DFT results

GeHfO8Ti2 (Pmm2), Sb_Ge, 1 in 4 by MACE-MPA-0 (machine-learned potential) → substitution energy 0.86 eV
AlIn4N6Sc (C2), Sc_In⁰ (site 4 of 4), 36-atom cell, from the pure elements by PBEsol → formation energy -3.41 eV
Cu3Ga2Sc (10-10) (P6_3/mmc), 3.6 Å film by r2SCAN → surface energy 1.49 J/m2
Cu2SSe3SiZn (Cm) by PET-OMat-S (machine-learned potential) → volume 20.9 Å³/atom
cesium hydride (10-10) (P6_3/mmc), 7.4 Å film by LDA → electron affinity 0.66 eV
Ca3Pd2 (R-3), neutral B interstitial, 30-atom cell by r2SCAN → largest shift of a host atom 0.910 Å
Cu2MoTi5 (I4/mmm), Va_Ti⁰ (next to 2 Cu, 4 Mo and 8 Ti), 32-atom cell, from the pure elements by HSE06 (remark: doubtful: it includes the strain energy of another functional's geometry) → formation energy 1.23 eV
Hf2CSn (R-3m), V substituting for Hf, 1 in 14 by optB88-vdW → density of states within about 0.4 eV of the Fermi level 0.498 states/eV per atom